First-principles data

| crystal | space group | system | method | calculated minimum vertical band gap [eV] |
|---|---|---|---|---|
| SnCu2S3(100) surface | Cmc21, no. 36 | 11.4 Å film | LDA | 0.263 |